compound  case  theory  remark  ¹⁷O quadrupolar coupling constant C_Q [MHz]
amorphous In-Ga-O with In:Ga = 1:5  O atom (bonded to 3 Ga; 3.40 Å from the defect) at interstitial H (charge +1; as a hydroxyl; nearest metals Ga at 2.3 Å, Ga at 2.5 Å, Ga at 2.7 Å, In at 2.9 Å and In at 3.1 Å)  HSE06 on r²SCAN geometries  such values missed their lab check; a learned potential made the glass  6.46
amorphous mixed oxide of indium, gallium and zinc in the atomic proportions 3:1:1  O atom (bonded to 3 In and 1 Zn at 2.09 to 2.30 Å), pristine structure from quench run 7  LAK on r²SCAN geometries  such values missed their lab check; a learned potential made the glass  -2.23